DFT results

* Zr solute atom at the Σ3 (111) symmetric tilt grain boundary about [11̄0] in fcc Cu, substituting for Cu 2.1 Å from the boundary plane, one solute atom per 0.66 nm²: DFT (r2SCAN) (remark: this method missed its lab check) segregation energy from a substitutional site in bulk Cu (negative if bound) 0.05 eV